DFT results

Task: estimate the DFT (r2SCAN) result for a slab model of the (110) surface of ScHf3Pt2 (about 8 Å thick, orientation given in the ordered crystal's axes, with titanium in place of the outermost scandium).
Answer: net magnetization 0.14 μB per atom

Q: What does DFT (PBEsol) give for a slab model of the (001) surface of CoCr2Te4 (thickness ≈ 12 Å, indices referred to the ordered cell)?
A: The net magnetization is 1.01 μB per atom.

Task: estimate the hybrid DFT (HSE06) result for a slab model of the (0001) surface of MnIr2Al4 (about 13 Å thick, orientation given in the ordered crystal's axes, with indium in place of the outermost aluminum).
Answer: net magnetization 0.49 μB per atom

Q: What does DFT (PBEsol) give for a (0 1 0)-oriented surface of monoclinic SrCuMnTe3 (P2_1/m) (4.1 Å thin film)?
A: The net magnetization is 0.67 μB per atom.

Q: What does DFT (PBEsol) give for a (11-20)-oriented surface of rhombohedral PtPdNi2 (R3m) (8.0 Å thin film)?
A: The net magnetization is 0.56 μB per atom.

Q: What does DFT (LDA) give for a (1 0 0)-oriented surface of tetragonal NpRu2Si2 (I4/mmm) (8.2 Å thin film)?
A: The net magnetization is 0.72 μB per atom.

Task: estimate the hybrid DFT (HSE06) result for Np2Pd2In (P4/mbm) (remark: not the ground state).
Answer: net magnetization 1.63 μB per atom

Task: estimate the DFT (r2SCAN) result for monoclinic Sr4CrFeO6 (C2/m) (remark: not the ground state; doubtful: the run may have ended in a false, metastable or unconverged electronic or spin state).
Answer: net magnetization 0.50 μB per atom

Q: What does DFT (LDA) give for orthorhombic UWB4 (Cmmm) (remark: doubtful)?
A: The net magnetization is 0.00 μB per atom.

Q: What does hybrid DFT (HSE06) give for the (001) surface of Rb2VSe5 (C2) (9.8 Å film) (remark: not the ground state; doubtful: the cell isn't fully relaxed)?
A: The net magnetization is 0.12 μB per atom.

Task: estimate the DFT (PBEsol) result for a (1 0 0)-oriented surface of tetragonal Ni3In (I4/mmm) (3.8 Å thin film).
Answer: net magnetization 0.28 μB per atom

Q: What does hybrid DFT (HSE06) give for a (11-20)-oriented surface of hexagonal FeCo7 (P-6m2) (3.7 Å thin film)?
A: The net magnetization is 2.18 μB per atom.